First-principles data

- KBa2NiCl3 [P4/mmm]: hybrid DFT (HSE06) calculated energy gap 1.09 eV
- CuScS2 [P-3m1]: r²SCAN+rVV10 ρ 3.90 g/cm3, energy relative to the most stable decomposition products 101 meV/atom, cohesive energy (E_coh) 5.02 eV per atom
- LiCaPtIn [F-43m]: DFT (r2SCAN) incompressibility 71 GPa
- CuGeSiP3 [Cc]: HSE06 with spin-orbit coupling minimum direct gap minus fundamental gap from HSE06 with spin-orbit coupling 0.50 eV, spin–orbit lowering of the HSE06 gap E_g 0.00 eV